First-principles data

Crystal	Symmetry	Theory	Mean electron effective mass [m_e]
PbBi$_{6}$PtI$_{12}$	R-3, No. 148	r²SCAN+rVV10	0.87
Cu(IO3)2	P21	r2SCAN	10.00
RbGa(SeO$_{4}$)$_{2}$	P-3, No. 147	r2SCAN	0.61
LaMoN$_{3}$	C2/c, No. 15	r2SCAN	2.30
Sr3B2N4	Pm-3m	r2SCAN	0.40
Tl$_{2}$CoCl$_{4}$	P2$_{1}$/m, No. 11	r²SCAN+U+rVV10	15.00
Li$_{2}$PaIrO$_{6}$	R-3, No. 148	r2SCAN	6.50
NaSn(C$_{2}$O$_{4}$)F·H$_{2}$O	P-1, No. 2	r²SCAN+rVV10	5.40
BiN2F5	Immm	r²SCAN+rVV10	1.60
SrCoO$_{3}$	Pna2$_{1}$, No. 33	r²SCAN+U	21.00
Cr$_{2}$S$_{2}$IBr	Pmm2, No. 25	r²SCAN+rVV10	0.72
SnF$_{4}$	I4$_{1}$/a, No. 88	r2SCAN	0.55
BaCu(PO4)Cl	P212121	r2SCAN	18.00
PaFe$_{4}$P$_{12}$	Im-3, No. 204	r2SCAN	3.40
C$_{18}$H$_{22}$MgO$_{14}$	P-1, No. 2	r²SCAN+rVV10	2.80
FePdSbO6	P-31c	r²SCAN+U	3.20
Li$_{2}$Ba$_{4}$Cd$_{3}$As$_{6}$	Cmcm, No. 63	r²SCAN+rVV10	0.54
CsSr$_{2}$BiO$_{5}$	Immm, No. 71	r2SCAN	0.62
K3CdF7	Cm	r2SCAN	19.00
BaAg$_{2}$GeS$_{4}$	I-42m, No. 121	r2SCAN	0.24
KNaPtP$_{2}$	Cmcm, No. 63	r2SCAN	0.18
Rb$_{2}$ScNpSe$_{4}$	P2/m, No. 10	r²SCAN+rVV10	0.67
TlCaErBr6	P-31c	r²SCAN+rVV10	1.20
scheelite-type LaAsO$_{4}$	-	r2SCAN	1.10